Compound, System, Method, Remark, Energetically favoured charge state with the Fermi level at the valence-band maximum of single-layer MoS₂ [e], Charge state with the lowest formation energy for EF at the CBM of ML MoS₂ [e]
oxygen interstitial (O_i) in the vicinity of the monolayer MoS₂/a-HfO₂ interface, "5.5 Å from interface 1 in a-HfO₂, coordinated by 1 Hf and 1 O in the +1 charge state and by 3 Hf in the -2 charge state", HISS, one site in one model; shallow levels aren't counted; includes a wider rearrangement of the stack; the defect moves or rebonds away from this site; its depth differs with its charge, 0.00, -2
"near-interface V_O, amorphous Al₂O₃ on 1L MoS₂", "a-Al₂O₃ side, 2.6 Å from interface 2, site with 3 Al nearest neighbors", HISS, one site in one model; shallow levels aren't counted; a nearby site is lower; a lower state of another sort isn't counted; a lower structure may be missing, 2, 1